Calculated properties

r2SCAN+rVV10 predicts that the band of the O-H stretch of hydrogen-bonded OH bonded to Hf and Si (one mode per cell) at the reacting site after the step Ge-O-H* + HfCl4 → Ge-O-HfCl3* + HCl (earlier: GeCl4 binds at O-H and loses Cl as HCl, then H2O replaces the grafted group's Cl with OH, releasing HCl (three times)) on α-cristobalite SiO2(101) slab bearing 4.9 single silanols (≡Si-OH) per square nanometer of surface (supercell cross-section 1.6 nm²) (remark: the product may have lower forms) has a ⟨d⟩ of the stretching bonds of 0.985 Å, a Cartesian interatomic force constant along the bond of 39.7 eV/Å² and a length of the H···O hydrogen bond of 2.02 Å.